First-principles data

According to DFT-LDA, Si2CGe (Fmm2) (-2.4% uniaxial strain parallel to [001]) has a lowest optical-branch frequency at the BZ center (negative for an imaginary mode) of 149.4 cm-1. At the LAK level, CrZnAl2 (I-4m2) (on the lattice of WZnAl2) shows a density of states N(E) averaged over approximately E_F ± 0.2 eV of 0.358 states/eV per atom, a ⟨v_F⟩ of 7.379 10⁵ m/s, a spin polarisation in the vicinity of the Fermi level of -28.25 % and a maximum local spin moment of 3.014 μ_B. At the r2SCAN meta-GGA level, PbSc2SnO6 (R3) shows a computed band gap of 2.8 eV. According to r2SCAN meta-GGA, Ta2NiIrPt2Zn2 (C222) has a longest Pt–neighbour distance in the first coordination sphere of 2.815 angstrom. At the HSE06 hybrid DFT level, In2Ga3P2As3 (Imm2) shows a lowest optical-branch frequency at the BZ center (negative for an imaginary mode) of 53.00 cm-1. According to r2SCAN+D3(BJ), GaSCl (P21/m) has a lowest optical-branch frequency at the BZ center (negative for an imaginary mode) of 71.43 cm-1. At the DFT (PBEsol) level, ZnTlAlS4 (I-4) (remark: doubtful) shows a one-third of the trace of the high-frequency dielectric tensor of 7.374, a directionally averaged lattice thermal conductivity κ_L at 300 K of 6.338 W/(m·K), a lattice contribution to the thermal conductivity normal to the c axis at 300 K of 6.396 W/(m·K), a lattice thermal conductivity parallel to c (300 K) of 6.222 W/(m·K), a mean phonon thermal conductivity κ_ph at 300 K, excluding phonon-isotope scattering of 6.462 W/(m·K) and a mean long-wavelength refractive index of 2.716. At the r2SCAN meta-GGA level, cubic Pt3Al ((001) plane strained biaxially by -3.6%) (remark: without LO-TO splitting) shows an ω_max(Γ) of 246 cm-1.